Simulation summary

[PBEsol+SOC] Cr-Mo-Co compound CrMo2Co5 [No. 65]: DOS near EF (about ±0.4 eV) = 1.136 states/eV per atom, largest on-site spin moment = 0.567 Bohr magnetons, maximum on-site orbital magnetic moment (absolute value) = 0.034 Bohr magnetons
[MS1] ordered TaW0.5Mo0.5 [No. 225], substitutional vanadium on the Mo site, site fraction 1/8: DOS near EF (about ±0.4 eV) = 0.799 states/eV per atom
[r2SCAN meta-GGA] Zr-Pt-Au-Al compound Zr3Pt2AuAl3 [No. 157], neutral Au-on-Zr antisite defect, 54-atom host supercell: DOS near EF (about ±0.4 eV) = 0.491 states/eV per atom
[r2SCAN meta-GGA] calcium indium silicide Ca5InSi2 [No. 69], neutral N at an interstitial site, 32-atom host supercell: DOS near EF (about ±0.4 eV) = 0.522 states/eV per atom
[DFT-LDA] iron palladium oxide FePd2O6, substitutional Ni on the Pd site in a sheet, site fraction 1/8: DOS near EF (about ±0.4 eV) = 0.425 states/eV per atom, spin polarization near the Fermi level = -95.51 %, total spin magnetic moment of the cell = 8 Bohr magnetons, largest on-site spin moment = 1.687 Bohr magnetons
[r2SCAN meta-GGA] BaSc2Pt2 [I4/mmm]: DOS near EF (about ±0.4 eV) = 0.812 states/eV per atom
[r2SCAN meta-GGA] scandium manganese rhodium boride Sc2MnRh5B2 [No. 127], substitutional vanadium on the Mn site, site fraction 1/4 (remark: not the ground state): DOS near EF (about ±0.4 eV) = 0.336 states/eV per atom, spin polarization near the Fermi level = 26.31 %, total spin magnetic moment of the cell = 13.63 Bohr magnetons, largest on-site spin moment = 4.083 Bohr magnetons
[HSE06 hybrid DFT] yttrium boride YB6 [No. 221]: DOS near EF (about ±0.4 eV) = 0.104 states/eV per atom
[DFT (PBEsol)] PtRh2S4 [I41/amd], neutral Pt-on-Rh antisite, 28-atom cell: DOS near EF (about ±0.4 eV) = 0.493 states/eV per atom
[r2SCAN meta-GGA] Sr-La-Rh compound SrLa3Rh8 [No. 160]: DOS near EF (about ±0.4 eV) = 0.755 states/eV per atom
[r2SCAN meta-GGA] Pt-Ag-Zn compound Pt5AgZn6 [No. 65], neutral Pt vacancy (site 1 of 3), 36-atom host supercell: DOS near EF (about ±0.4 eV) = 0.234 states/eV per atom
[r2SCAN meta-GGA] NiAu2Zn [P4/mmm], neutral Au vacancy, 32-atom cell: DOS near EF (about ±0.4 eV) = 0.470 states/eV per atom
[DFT-LDA] 2H-NbSe2 [P63/mmc], Te substituting for Nb, 1 in 8: DOS near EF (about ±0.4 eV) = 0.628 states/eV per atom
[r2SCAN meta-GGA] lead niobium oxide PbNbO3 [No. 221], neutral Pb vacancy, 40-atom host supercell: DOS near EF (about ±0.4 eV) = 0.316 states/eV per atom
[DFT (PBEsol)] ordered Ba0.0625Sr0.9375 [No. 123], neutral Sr vacancy (site 6 of 7), 32-atom host supercell: DOS near EF (about ±0.4 eV) = 1.402 states/eV per atom
[HSE06 hybrid DFT] V-Pt-Ga compound V6PtGa [No. 200], substitutional Al on the Ga site, site fraction 1/4: DOS near EF (about ±0.4 eV) = 0.689 states/eV per atom
[BEEF-vdW] Sc-Ru-Co compound Sc2Ru3Co [No. 166], substitutional Au on the Co site, site fraction 1/4: DOS near EF (about ±0.4 eV) = 1.056 states/eV per atom, total spin magnetic moment of the cell = 0.013 Bohr magnetons, largest on-site spin moment = 0.008 Bohr magnetons
[DFT (PBEsol)] cobalt silicide Co3Si [No. 140], substitutional Ga on the Si site, site fraction 1/8: DOS near EF (about ±0.4 eV) = 1.297 states/eV per atom, spin polarization near the Fermi level = -36.95 %, total spin magnetic moment of the cell = 19.33 Bohr magnetons, largest on-site spin moment = 0.997 Bohr magnetons
[r²SCAN+SOC] Mg-Hf-Pd compound MgHf2Pd9 [No. 123], substitutional Zn on the Pd site (site 2 of 4), site fraction 1/18: DOS near EF (about ±0.4 eV) = 0.261 states/eV per atom
[DFT (PBEsol)] Ir-Ni-Cu-Al compound IrNiCu2Al4 [No. 35]: DOS near EF (about ±0.4 eV) = 0.282 states/eV per atom
[WC] BaPbRhGe2 [Fmm2]: DOS near EF (about ±0.4 eV) = 0.431 states/eV per atom
[r²SCAN+rVV10] Hf-Ni-Zn compound HfNiZn11 [No. 2], neutral C at an interstitial site, 26-atom host supercell: DOS near EF (about ±0.4 eV) = 0.260 states/eV per atom
[r2SCAN meta-GGA] As1 O6 Pb1 Pt1 [No. 149], neutral Cu at an interstitial site, 27-atom host supercell: DOS near EF (about ±0.4 eV) = 0.268 states/eV per atom, spin polarization near the Fermi level = -27.06 %, total spin magnetic moment of the cell = 0.969 Bohr magnetons, largest on-site spin moment = 0.452 Bohr magnetons
[DFT (PBEsol)] zirconium platinum germanide Zr2PtGe2 [No. 127], neutral Pt-on-Ge antisite defect, 30-atom host supercell (remark: doubtful: the average over energy may be far from the value at the Fermi level itself, and can even change the other way): DOS near EF (about ±0.4 eV) = 0.471 states/eV per atom